1. Ca2SnAsBr5 (P3m1, No. 156): r²SCAN+rVV10 net magnetic moment 0.0 μB per atom